{"compound": "MgZn4O5", "space_group": "I4/mmm", "method": "MACE-MPA-0+D3(BJ) (machine-learned potential)", "energy of formation [eV/atom]": -1.8}
{"compound": "MoP2", "space_group": "Cmc21", "method": "vdW-DF2", "remark": "doubtful: it includes the strain energy of another functional's geometry", "energy of formation [eV/atom]": -0.2}